Simulation summary

r2SCAN+rVV10 run on triclinic C14H14N2S3 (P-1) finished: energy spacing of the two uppermost valence bands = 0.12 eV